Calculated properties

With HSE06, we obtain for a (100) film of Fe10Si (about 10 Å thick, with Ru for the outermost Fe) a computed band gap of 0.0 eV.

With HISS, we obtain for the (110) facet of NiCuAl2 intermetallic (space group Fm-3m) (8.2 Å film) a computed band gap of 0.0 eV.